Calculated properties

crystal & symmetry & functional & permittivity at 633 nm (ε1) & permittivity at 633 nm (ε2) \\
\hline
Pd2IrS2 & Ibam & r2SCAN meta-GGA & 6.3 & 19 \\
SrMg5Zn2 & Immm & r2SCAN meta-GGA & -16 & 16 \\
La$_{6}$NiIr$_{2}$Pt & R3, #146 & r2SCAN meta-GGA & 1.1 & 14 \\
CoGe$_{2}$ & Cmce, #64 & r2SCAN meta-GGA & 9.5 & 14 \\
Y5ScAl6 & Immm & r2SCAN meta-GGA & -0.51 & 30 \\
Y$_{3}$Pd$_{2}$Ga$_{9}$ & Immm, #71 & r2SCAN meta-GGA & 0.63 & 34 \\
Ti$_{3}$TaC$_{2}$ & R$\bar{3}$m, #166 & r2SCAN meta-GGA & 0.15 & 18 \\
Mg$_{6}$RhAu$_{5}$ & Cmmm, #65 & r2SCAN meta-GGA & -18 & 17 \\
Y2Pd4InSi3 & P-4m2 & r2SCAN meta-GGA & -5.0 & 12 \\
TiMoAl$_{2}$ & P4/mmm, #123 & r2SCAN meta-GGA & -3.0 & 24 \\
La3Pt2P4 & C2/m & r2SCAN meta-GGA & 3.8 & 14 \\
V$_{2}$CuAl & P4/mmm, #123 & r2SCAN meta-GGA & 16 & 22 \\
CdSnSbAs & R3m, #160 & r2SCAN+rVV10 & 11 & 9.7 \\
SrCaAuAl & Amm2, #38 & r2SCAN meta-GGA & -8.5 & 8.9 \\
As5Se8 & F-43m & r2SCAN+rVV10 & 12 & 12 \\
YMgZn & P6$_{3}$/mmc, #194 & r2SCAN meta-GGA & 7.4 & 18 \\
Y$_{2}$Pt$_{4}$Ga$_{3}$Sn & P$\bar{4}$m2, #115 & r2SCAN meta-GGA & -3.2 & 14 \\
Zr$_{2}$Ni$_{12}$P$_{7}$ & P$\bar{6}$, #174 & r2SCAN meta-GGA & 1.7 & 15 \\
Sc$_{4}$Co$_{3}$Zn & P4/mmm, #123 & r2SCAN meta-GGA & 5.0 & 13 \\
Y$_{2}$Ni$_{3}$PdGe$_{4}$ & P$\bar{4}$m2, #115 & r2SCAN meta-GGA & -4.1 & 13 \\
Mg$_{2}$Rh$_{5}$B$_{2}$Sb & P4/mbm, #127 & r2SCAN meta-GGA & 4.7 & 19 \\
Y$_{6}$NiS$_{5}$ & C2/m, #12 & r2SCAN meta-GGA & -1.6 & 8.3 \\
Y6GeSi2Te3 & C2/m & r2SCAN+rVV10 & 5.8 & 11 \\
Hf$_{3}$Zr$_{2}$Rh$_{2}$ & C2/m, #12 & r2SCAN meta-GGA & -0.87 & 21 \\
Ag$_{8}$InGa$_{4}$ & C2/m, #12 & r2SCAN meta-GGA & -23 & 17 \\
Ti5Sn2C3 & R-3m & r2SCAN meta-GGA & 4.6 & 17 \\
ScPdCu & Cmcm, #63 & r2SCAN meta-GGA & -5.4 & 13 \\
YZnSn & P6$_{3}$/mmc, #194 & r2SCAN meta-GGA & 3.1 & 28 \\
Sr$_{2}$Pt & Pnnm, #58 & r2SCAN meta-GGA & -6.1 & 9.7 \\
Sr$_{3}$Rh$_{2}$Zn$_{4}$ & C2/m, #12 & r2SCAN meta-GGA & -3.7 & 13 \\
PuBrCl & P3m1, #156 & r2SCAN+rVV10 & 1.5 & 1.6 \\
SrYPt$_{4}$ & F$\bar{4}$3m, #216 & r2SCAN meta-GGA & 0.75 & 22 \\